Calculated properties

Compound & System & Functional & Remark & Reverse H/D kinetic isotope effect at 125 °C & Reverse H/D kinetic isotope effect at 400 °C \\
\hline
C_3≡Si• defect near the interface of SiO$_{2}$ on the polar faces of 4H-SiC & 0.8 Å into the 4H-SiC from interface 1, the Si face, (0001), of 4H-SiC against SiO2, total charge 0, reaction: Si-Cl + H2O → Si-OH + HCl & r2SCAN + harmonic transition-state theory & one path at one site in one model; an end point may not be fully relaxed; the path dips below its end; only H's modes are counted, with one too many at the saddle; no tunnelling; not checked against measurements & 0.5 & 0.7 \\